Simulation summary

r2SCAN meta-GGA run on LiLa2RuO6 [P21/c], -1.2% biaxial strain in the (001) plane finished: longest La bond length in the first coordination shell = 2.759 Å, lattice strain Δd/d_0 of the (001) planes = 0.953 %
r2SCAN meta-GGA run on double perovskite LiLa₂NbO₆, ε_[001] = +1%, uniaxial finished: longest La bond length in the first coordination shell = 2.842 Å, average transverse strain = -0.326 %